crystal  space group  system  method  calculated band gap [eV]
t-BaF4Sn  -  -  HSE06@PBE  4.42
ordered Ge$_{0.25}$Si$_{0.75}$O$_2$  Cmmm  -  HSE06@PBE  5.56
SnSi$_2$O$_6$  C2  uniaxially strained by +1.5% along [100]  hybrid DFT (HSE06)  5.22
Hf$_2$ZrS$_6$  P$\bar{3}$m1  -0.75% equibiaxial strain in (0001)  HSE06@PBE  1.63
ordered LiTa$_{0.5}$Nb$_{0.5}$O$_3$  R$\bar{3}$  P = 2 GPa  mBJ  3.84
NbWSe$_2$Te$_2$  P$\bar{6}$m2  -  rev-vdW-DF2  0.00
HfTiCl8  P2  +3% uniaxial strain along [001], other dimensions held  hybrid DFT (HSE06)  3.67
Na$_3$SrYSe$_4$  P$\bar{4}$3m  -  HSE06@PBE  3.22